First-principles data

We ran DFT (LDA) on MnNiCu2 (space group I4/mmm) and found that its magnetic moment per atom is 1.01 μ_B/atom.
When HgCd3S3Se (space group R3m) is calculated with PBEsol+D3(BJ), the calculated minimum direct band gap is 0.235 eV.
When Ag2CdSiSe4 (space group I-42m) (uniaxial strain ∥ [001]: +0.5%) is calculated with DFT-PBEsol (remark: without LO-TO splitting), the highest Γ-point phonon frequency is 400 1/cm.
When In3AlN2P2 (space group Amm2) is calculated with r2SCAN+rVV10+SOC, the mean atomic volume is 18.6 Å³/atom.
When ZnGaSbTe (space group R3m) is calculated with evGW0@r2SCAN, the calculated band gap is 1.55 eV.
When Hf3TeSe5 (space group P31m) is calculated with rev-vdW-DF2, the heat of formation is -1.33 eV/atom.
When fluorite-type SrCl2 (space group Fm-3m) is calculated with DFT-PBEsol, the average lattice thermal conductivity at room temperature is 2.845 W m-1 K-1 and the mean κ_lat of the monoisotopic crystal at room temperature is 2.867 W m-1 K-1. In experiments on SrCl2 (Fm-3m), the thermal conductivity is 2.2074 W/(m K) (ceramic, 299.01 K, 99% dense, hot pressed with 3 vol% TiO2, corrected for radiation and TiO2, radial heat flow).
When AlIn3P3Sb (space group Pm) (uniaxial strain ∥ [100]: -2.4%) is calculated with PBE0, the calculated band gap is 1.64 eV.
When ZnSeF (space group C2) is calculated with PET-MAD-S 1.6+D3(BJ) (machine-learned potential), the mean atomic volume is 20.0 Å³/atom.
We ran MACE-MPA-0 (machine-learned potential) on Sc3Ir2Cu (space group Cmmm) and found that its heat of formation is -0.80 eV/atom.
When YNbO4 (space group Cmmm) is calculated with MVS, the m_h* (harmonic average over directions) is 2.252 m_0.
When Ta3Mo2Co (space group P4/mmm) is calculated with LAK, the calculated band gap is 0.00 eV.